{"formula": "BeMgGe2N4", "sg": "No. 40", "xc": "PBE0", "calculated band gap [eV]": 3.88}